Calculated properties

* orthorhombic Ir2 Mo1 Ti3 (Cmmm, orthorhombic): r2SCAN shear modulus 107 GPa, Young's modulus 277 GPa, Poisson ratio 0.30, density 11.5 g/cm³, hydrostatic bulk modulus 228 GPa, universal anisotropy index 0.15
* tetragonal AgO: r2SCAN shear modulus 22.8 GPa, Young's modulus 62.5 GPa, Poisson ratio 0.37, density 7.65 g/cm³, hydrostatic bulk modulus 81.8 GPa, universal anisotropy index 0.88; vs observed: AgO (P21/c): density = 7.483 g/cm³ (298 K)
* tetragonal Fe2 Rh1 Zr3 (P4/mmm, tetragonal): r2SCAN shear modulus 50.6 GPa, Young's modulus 134 GPa, Poisson ratio 0.32, density 8.03 g/cm³, hydrostatic bulk modulus 127 GPa, universal anisotropy index 0.52
* ZnAl2SeS3 (P1): r2SCAN shear modulus 30.4 GPa, Young's modulus 75.8 GPa, Poisson ratio 0.25, density 3.22 g/cm³, hydrostatic bulk modulus 49.8 GPa, universal anisotropy index 1.0